Simulation summary

| compound | symmetry | system | functional | energy relative to the unstrained cell [meV/atom] | mean in-plane stress, positive in tension [GPa] |
|---|---|---|---|---|---|
| trigonal C2 Hf3 S2 Ti1 | P-3m1, #164 | (0001) biaxial strain, ε∥ = +2.4%, ε⊥ = 0 | PET-OMAD-S (machine-learned potential) | 19.22 | 8.766 |